DFT results

compound & space group & system & method & remark & result \\
\hline
rutile tin dioxide & - & Ta replacing Sn adjacent to Zn replacing Sn, charge 0, spin 1/2, about Cs symmetry, nucleus: Sn with 6 O at 2.01 to 2.08 Å, 4.7 Å from the atom with the most spin & PBEsol on HSE06 geometries & the isotropic part lacks core polarization & isotropic ¹¹⁹Sn hyperfine coupling constant A$_{iso}$ 32.7 MHz; ¹¹⁹Sn dipolar hyperfine coupling T (A∥ = a$_{iso}$ + 2T) 0.39 MHz \\
amorphous oxide with a metal composition of In:Ga:Zn = 1:1:2 & - & O atom (bonded to 2 Ga and 1 Zn; 3.97 Å from the defect) at interstitial H (charge -1; as H on metal; nearest metals Zn at 1.6 Å, Ga at 1.7 Å, Ga at 3.5 Å, In at 3.5 Å and In at 3.6 Å) & HSE06 on r2SCAN geometries & such values missed their lab check; a learned potential made the glass; usually not the lowest form at this charge & ¹⁷O NMR quadrupolar coupling parameter C_Q 5.03 MHz \\
theta-alumina & C2/m & Mg replacing Al adjacent to Mg replacing Al, in its lowest form at each charge & hybrid DFT (HSE06) & the pair may not be bound; the supercell may bias an open shell's anisotropy; not checked against measurements & formation energy relative to the unstrained crystal at -1.5% hydrostatic volume strain, charge -1, Fermi energy at the valence band edge 225 meV; formation energy relative to the unstrained crystal at +1.5% hydrostatic volume strain, charge -1, Fermi energy at the valence band edge -227 meV; strain-induced shift in formation energy under -2% in-plane biaxial strain on (001), q = -1, E$_{F}$ = E$_{VBM}$ 492 meV; strain-induced shift in formation energy under +2% in-plane biaxial strain on (001), q = -1, E$_{F}$ = E$_{VBM}$ -528 meV; ΔE$_{f}$ (q = -1, E$_{F}$ = E$_{VBM}$) at -1% strain under uniaxial stress along [100] 49 meV; ΔE$_{f}$ (q = -1, E$_{F}$ = E$_{VBM}$) at +1% strain under uniaxial stress along [100] -51 meV \\
stibnite antimony trisulfide & - & Te replacing S, on the 4c site with 3 Sb neighbours at a mean 2.63 Å & hybrid DFT (HSE06) & this charge state isn't settled & shortest Te–S bond length, q = +2 2.46 Å; displacement of Te from the lattice site in charge state +2 0.56 Å; shortest Te–Sb bond length, q = 0 2.81 Å; displacement of Te from the lattice site in charge state 0 0.31 Å; shortest Te–Sb bond length, q = -2 2.84 Å; displacement of Te from the lattice site in charge state -2 0.34 Å \\
GeO2 on Ge(001) & - & interstitial H (charge 0; spin moment 1 μB; 3.7 Å into the amorphous GeO2 from the interface; nearest its centre are H at 0.0 Å, O at 1.0 Å and O at 1.8 Å) in a stack & PBEsol on HSE06 geometries & atoms' shifts narrowly missed their lab check; one small model of the interface; the H stays a proton, with its electrons on the stack's own atoms & initial-state contribution to the defect-induced O 1s binding-energy shift ΔE$_{B}$ of an individual atom 3.6 Å from the defect center (algebraically lower of 2 distinct shifts at that distance) -0.16 eV; defect-induced O 1s BE shift without final-state effects (one atom 3.6 Å from the defect center, higher signed value of the 2 site types there) 0.06 eV; defect-induced initial-state O 1s CLS of a single atom at 3.9 Å from the centre of the defect -0.31 eV \\
clean Mo(110) & - & surface Mo atom (bonded to 10 Mo, and to N of the adsorbate; 0.2 Å above the adsorbate-free surface's top heavy atom; one of 3 alike) beside intact adsorbed W(NtBu)2(NMe2)2, coverage 0.65 per nm² & r2SCAN ΔSCF on r2SCAN+rVV10 geometries & its lab check passed, but had no case like this; partly dissociated, with a bond stretched by over 18%; at best metastable, as a reacted form is lower & E$_{B}$(Mo 3d5/2) (E$_{F}$ = 0, calibrated to one experimental line) 227.87 eV; Mo 3d5/2 CLS relative to the substrate component -0.03 eV; Mo 3d5/2 core-level shift excluding final-state screening, relative to the same line of the substrate 0.09 eV; ΔBE_final(Mo 3d5/2) vs. substrate peak -0.12 eV \\
F on O's site in amorphous InGaZnO4 (cooled at 270 K/ps) & - & at an O site originally bonded to Ga at 1.84 Å, Zn at 2.05 Å, In at 2.14 Å, Zn at 2.18 Å & DD-PBE0 & a learned potential made the glass; not checked against measurements; one site in one model & Fermi level, counted upwards from the conduction band minimum, at which the ion takes two electrons and parts into a neutral O vacancy and a distant ion (charge +1) -0.04 eV \\
an In vacancy near the interface of Al2O3 on In0.5Ga0.5As(110) & - & 7.0 Å into the In0.5Ga0.5As from interface 2, the lower (110) face of In0.5Ga0.5As against Al2O3, at a site bonded to 4 As & DFT (r2SCAN) & one site in one model; shallow levels aren't counted; the defect moves or rebonds away from this site & charge state with the lowest formation energy at every Fermi level in the In$_{0.5}$Ga$_{0.5}$As gap 1 e \\
adsorbate-free rutile-type TiO$_{2}$(110) & - & ordered monolayer of the sulfonic acid C8H18O3S (R-SO3H → RSO3* + H*, R = octyl, H* on a surface anion), 5.23 molecules per nm², 2 per cell & BEEF-vdW on rev-vdW-DF2 geometries & this kind of calculation missed its lab check; sensitive to the slab's thickness; such changes were mostly too negative; not every molecule is bonded to the surface; protons moved, so the layer isn't quite the equation's product & surface-dipole contribution to the work function change on coating (vacuum-level step, no band bending) -0.86 eV \\
wurtzite ZnO & P63mc & Au on Zn's site, net spin 0 μB at charge +1 and 1 μB at charge 0 & DD-r2SCAN & a lower electronic state was found; such values missed their lab check & reorganisation energy λ for q = +1, starting at the q = 0 equilibrium geometry 1.23 eV; reorganisation energy λ for q = 0, starting at the q = +1 equilibrium geometry 2.02 eV \\
HZO & Cmmm & Mn at an interstitial site & r2SCAN with HSE06 band edges & a lower state may be missing; a further charge may be stable & most positive thermodynamically stable charge state 4 e; minimum stable charge state -3 e \\
amorphous indium-zinc oxide (1:3 In:Zn) & - & Zn atom (bonded to 4 O and 1 H; to 5 O without the defect; 2.13 Å from the defect) at interstitial H (charge -1; as H on metal; nearest metals Zn at 1.5 Å, Zn at 1.8 Å, Zn at 2.1 Å, Zn at 2.7 Å and Zn at 3.1 Å) & HSE06 on r2SCAN geometries & such values missed their lab check; a learned potential made the glass; usually not the lowest form at this charge; the sign means little, as η is near 1 & ⁶⁷Zn quadrupole coupling constant (C_Q) 25.0 MHz \\
Al$_{4}$Sb$_{3}$As & P-43m & Ru replacing Al, an ordered alloy & DD-RSH-CAM & - & shortest Ru–As bond length, q = -2 2.49 Å; displacement of Ru from the lattice site in charge state -2 0.07 Å \\
O interstitial at the SiO$_{2}$/Si$_{0.75}$Ge$_{0.25}$(001) interface (Si$_{0.75}$Ge$_{0.25}$ strained to Si) & - & 3.7 Å into the amorphous SiO2 from interface 2, bonded to 1 O + 1 Si at charge 0, bonded to 2 Si at charge -2 & HISS & one site in one model; its depth differs with its charge; the same calculation in HSE06 missed its lab check & 0/-1 CTL relative to the Si$_{0.75}$Ge$_{0.25}$ VBM 0.03 eV \\
BAs (F-43m) with S on 3.12% of the As sites (1.1×10²¹ cm⁻³) & - & periodic array of neutral dopants, at the undoped r2SCAN lattice, no spin-orbit coupling & HSE06 on r2SCAN geometries & not checked against measurements & scattering potential of the dopant for conduction electrons (product of cell volume and r.m.s. matrix element, wave vector change 0.66 Å⁻¹, 0.01 eV from the band edge) 7 eV Å³ \\
reaction Hf(MeCp)2(NH3)* → Hf(MeCp)2(NH2)* + H* on Hf/N-terminated HfN(100) & - & - & RPBE//rev-vdW-DF2 & - & E$_{TS}$ − E$_{IS}$, with the adsorbed reactant as initial state 0.43 eV \\
Ta5N6 & P63/mcm & Ni on N's site & PBEsol on r2SCAN geometries & not checked against measurements & solution energy of Ni relative to bulk Ni and N$_{2}$ 3.21 eV \\
clean Cu(111) & - & Cl atom (bonded to Al; Cl-Al 2.08 Å) of intact adsorbed Al2Cl6, coverage 1.14 per nm² & PBEsol ΔSCF on r2SCAN+rVV10 geometries & not checked against measurements; partly dissociated, with a bond stretched by over 18%; at best metastable, as a reacted form is lower; the hole is probably overscreened in this small cell; a charge-transfer final state, so the main line may lie higher & Cl 2p3/2 binding energy shift relative to Cl bonded to Al in gas-phase Al$_{2}$Cl$_{6}$ (work function of the adsorbate-free surface added) -1.94 eV \\
luzonite Ga3AlAs4 & P-43m & Au on Al's site, an ordered alloy, with the pure elements as reservoirs & hybrid DFT (HSE06) & not converged with the cell's size; a lower state may be missing; not checked against measurements & ΔE$_{f}$(q = 0) with the Fermi energy at the VBM 3.02 eV \\
Pca2₁ ZrO$_{2}$ with 12.5% Y on cation sites, compensated by vacancies on 3.12% of O sites & - & (001) film at 0% biaxial strain, one quasi-random Zr28Y4O62 cell, single domain, axis 1 the long one and 3 along the polarization as counted from fluorite & DFT (LDA) & not checked against measurements; a more distorted form of the stress-free polar phase is lower & effective thin-film piezoelectric coefficient d$_{33}$,f (substrate-clamped, along the surface normal) -2.48 pm/V \\
aqueous conversion of [MoO3(C6H5O)(OH)]²⁻ (distorted trigonal bipyramidal, singlet, ligand bound by 1 phenolic O) to [MoO3(C6H5O)(OH)]²⁻ (trigonal bipyramidal, singlet, ligand bound by 1 phenolic O) & - & ligand, in any protonation state: phenolate & ωB97M-V/SMD//B3LYP-D4 with no outer waters & not checked against measurements & standard Gibbs energy difference (products − reactants) at 25 °C 13.4 kJ mol⁻¹ \\
3C-silicon carbide & - & Au replacing Si, 3C polytype, charge 0, spin 3/2, about Td symmetry, nucleus: Si with 4 C at 1.89 Å, 5.34 Å from the atom with the most spin, mean of 12 alike & hybrid DFT (HSE06) & the isotropic part lacks core polarization & ²⁹Si Fermi contact term 0.48 MHz; anisotropic ²⁹Si hyperfine constant b (A∥ = a + 2b) -0.05 MHz \\
gas-phase oxidative-addition pathway from RhCl3 + HBr to RhHBrCl3 & - & - & r2SCAN-D4//ωB97X-D3(BJ) & the same calculation in ωB97M-V missed its lab check on activation energies; a ground state's spin is unsure & H(TS) − H(separated reactants) at 298 K on the triplet (S = 1) surface 26.6 kJ mol⁻¹ \\
reaction Al(CH3CH(CH2)CH3)3* → Al(CH3CH(CH2)CH3)2* + CH3CH(CH2)CH3* on Al/Cu-terminated η2-CuAl(001) (axes b < c < a) & - & - & optB88-vdW//rev-vdW-DF2 & the same calculation in rev-vdW-DF2 missed its lab check & TS energy vs. gas-phase reactant -1.54 eV \\
IrSi & Pnma & free-standing 1.94 nm thick (100) film, 21 atomic layers, both faces Si-terminated and cut 1.00 Å above the next Ir layer & PBEsol + non-self-consistent spin-orbit coupling on rescaled r2SCAN geometries & - & N(E$_{F}$) 0.487 states/(eV atom) \\
2H-MoS$_{2}$ (P63/mmc) with a substitutional N_S density of 5.8×10²⁰ cm⁻³ (1.56% of the S sublattice) & - & bulk layered crystal, periodic array of neutral dopants, at the undoped r2SCAN+rVV10 lattice, no spin-orbit coupling & r2SCAN on r2SCAN+rVV10 geometries & not checked against measurements & E$_{V}$(doped) − E$_{V}$(undoped) with the host cores aligned 0.130 eV; valence-band-edge spectral weight after doping 84 %; proportion of the VBM wavefunction residing on N 4.2 %; doping-induced conduction band edge shift (aligned at the host cores) 0.044 eV; retained spectral weight at the conduction band minimum (CBM) 95 %; percentage contribution of nitrogen to the conduction band minimum (CBM) 0.1 % \\
lone indium adatom on monolayer WSe$_{2}$ & - & - & transition-state theory on PBEsol with r2SCAN+rVV10's prefactor & the same calculation in r2SCAN+rVV10 missed its lab check on barriers & k$_{hop}$ per path along the easiest direction (T = 25 °C) 1.1e+10 s⁻¹; k$_{hop}$ per path along the easiest direction (T = 100 °C) 2.7e+10 s⁻¹ \\
gas-phase reaction of Mo(N(CH$_{3}$)$_{2}$)4 with CH$_{3}$ to form Mo(CH$_{3}$NCH$_{2}$)(N(CH$_{3}$)$_{2}$)3 and CH$_{4}$ & - & - & transition-state theory with Eckart tunneling on r2SCAN-D4//ωB97X-D3(BJ) & not checked against measurements; overstated, as the saddle lies below the reactants & decadic logarithm of the reaction rate constant in cm³ per molecule per second at 100 °C in the high-pressure limit -11.1; decadic logarithm of the reaction rate constant in cm³ per molecule per second at 200 °C in the high-pressure limit -11.7; decadic logarithm of the reaction rate constant in cm³ per molecule per second at 300 °C in the high-pressure limit -12.1; decadic logarithm of the reaction rate constant in cm³ per molecule per second at 400 °C in the high-pressure limit -12.3 \\
gas-phase reaction Hf(CH$_{3}$O)(NH$_{2}$)$_{3}$ + NH$_{3}$ → Hf(NH$_{2}$)$_{4}$ + CH$_{3}$OH & - & - & PBE0-D3(BJ)//ωB97X-D3(BJ) & the same calculation in ωB97M-V missed its lab check on activation energies; the saddle lies below the separated products & enthalpy of activation at 298 K (singlet pathway, from separated reactants) 31.7 kJ mol⁻¹ \\
amorphous In-Ga-Zn oxide (In:Ga:Zn = 2:3:1) & - & In atom (with a share of the trapped electrons; neighbours O at 2.11, 2.18 and 2.21 Å; nearest metal Ga at 2.63 Å; 3.56 Å from the defect) at interstitial H (charge -1; as a hydroxyl; nearest metals Zn at 2.3 Å, Zn at 2.4 Å, Ga at 2.5 Å, Ga at 2.6 Å and Zn at 2.7 Å) & HSE06 on r2SCAN geometries & such values missed their lab check, which had only other elements; a learned potential made the glass; metals trap two of the electrons, and in HSE06 such forms are almost never as stable as charge +1 & ¹¹⁵In quadrupole coupling C_Q (eQV_zz/h) -355 MHz; η$_{Q}$ 0.45 \\
hafnium oxide & Pca2$_{1}$ & Al replacing Hf adjacent to Si replacing Hf, charge 0, spin 1/2, about C1 symmetry, nucleus: Si with 4 O at 1.64 to 1.67 Å, part of the defect, 2.82 Å from the atom with the most spin & PBEsol on HSE06 geometries & a lower, rearranged state exists; the electron may be partly the host's own; the isotropic part lacks core polarization & ²⁹Si Fermi contact term 3.96 MHz; anisotropic ²⁹Si hyperfine constant b (A∥ = a + 2b) -0.36 MHz \\
hydroxylated m-ZrO$_{2}$(001) at a bridging OH coverage of 7.5 nm⁻² & - & Cl atom (bonded to Zr of the surface; accepting an H bond from O) of reacted SiMe3Cl (split into C3H9Si (on O) and Cl (on Zr)), coverage 0.93 per nm² & HSE06 ΔSCF on r2SCAN+rVV10 geometries & not checked against measurements; other products may be lower & Cl 2p3/2 binding energy minus that of Cl bonded to Si in gaseous SiMe3Cl -2.66 eV \\